Calculated properties

Within r2SCAN, NiIn2Te4 (C2) is found to have a density of states within about 0.4 eV of the Fermi energy of 0.750 states/eV per atom. a (10-10)-oriented SrSiV2O8 surface (P-3) (13.8-Å-thick slab) was studied in HSE06, where its E_vac − E_CBM equals 4.81 eV. MnAlSi (P4/nmm) was studied in MACE-MPA-0 (machine-learned potential), where its lowest optical-branch frequency at the BZ center (negative for an imaginary mode) equals 160.0 cm^-1. In2TiFCl4 (P4/mmm) was studied in PBEsol+DMFT, where its largest persistent d-electron local moment in the paramagnet equals 0.979 μ_B and its max. d-shell μ_inst equals 1.328 μ_B. Within r2SCAN, the point defect Va_O[0] (next to 2 Hf and 1 V) in Hf2TiVO8 (Pmmm) (36-atom supercell) is found to have an avg. 1NN radial relaxation around the defect (+ outward, − inward) of 0.291 Å and a largest atomic shift in the host crystal of 0.375 Å. Within HSE06, the point defect Ge_Si in SrPt2CuSi2 (P-3m1) (on 1 of 8 sublattice sites) is found to have a density of states within about 0.4 eV of the Fermi energy of 0.264 states/eV per atom. The point defect Cd_Te[0] (next to 2 Cd and 2 Zn) in ordered Cd0.8Zn0.2Se0.2Te0.8 (I-4m2) (relative to the pure elements, supercell of 30 atoms) was studied in MS-B86bl (remark: doubtful: it includes the strain energy of another functional's geometry), where its formation energy equals 3.07 eV. Within r2SCAN, a (110)-oriented Zr4CoPt surface (P4/mcc) (9.1-Å-thick slab) is found to have a density of states within about 0.2 eV of the Fermi energy of 1.023 states/eV per atom. A (001) surface slab of Ca3Ni4In4 (thickness ≈ 8 Å, indices referred to the ordered cell, Ga substituted for the outermost In) was studied in HSE06, where its calculated band gap equals 0.00 eV. ordered Hg0.5Zn0.5SnSb2 (I-4) was studied in PET-OMat-S (machine-learned potential), where its formation energy from the elements equals 0.00 eV atom⁻¹. Within PET-MAD-S 1.6 (machine-learned potential), the point defect Al_Ga in MgAu2Ga (P6_3/mmc) (on 1 of 8 sublattice sites) is found to have a substitutional energy of -0.37 eV. a (001)-oriented Pt7Ag4 surface (C2/m) (13.4-Å-thick slab) was studied in r2SCAN, where its mean NN distance equals 2.704 Å, its extent of the slab's atomic coordinates along the surface normal equals 12.75 Å and its shortest nearest-neighbor distance equals 2.652 Å.